Computed values

YScGaN3 in I4mm, lattice fixed to that of YScAlN3
functional: optB86b-vdW
harmonic mean of the directional hole effective masses: 0.382 m_0

CuGaO2 in R3m
functional: SevenNet-l3i5 (machine-learned potential)
C44: 14.91 GPa
polycrystalline Poisson's ratio ν (Hill average): 0.413
longitudinal sound speed in the polycrystalline material: 4.762 km s⁻¹
shear sound speed (polycrystalline): 1.832 km s⁻¹
Debye temperature from elastic constants: 267.3 K

Pb6S3Se2Te in P4/mmm
functional: PBEsol
V/N: 28.0 Å^3/atom

TaMo3S4Se4 in P3m1, biaxial ε_∥ = +2%, (0001) plane
functional: rev-vdW-DF2
near-Fermi-level density of states (DOS, window half-width ≈ 0.4 eV): 0.216 states/eV per atom
elastic strain energy: 10.68 meV/atom
avg. in-plane stress (+ = tension): 4.428 GPa